Simulation summary

At the r2SCAN+U level, B4 Mn3 O12 Y1 (R3) (at a temperature of 600 K) shows a lattice thermal conductivity κ$_{L}$ in the a direction of 2.5 W/(m K), a LTC along the b-axis of 2.5 W/(m K) and a κ$_{L}$ along c of 2.4 W/(m K).
According to r²SCAN, Ru3 Sn2 Ta2 (R3m) (at a temperature of 600 K) has a lattice thermal conductivity of 5.2 W/(m K), a lattice thermal conductivity κ$_{l}$ in the absence of isotopic disorder of 5.3 W/(m K), a κ$_{lat}$ (grain size 100 nm) of 3.8 W/(m K), a thermal diffusivity of the lattice of 2.2 mm²/s, an isochoric volumetric heat capacity of 2.34 MJ/(m³ K) and a heat-capacity-weighted anharmonic linewidth-to-frequency ratio in percent of 1.2.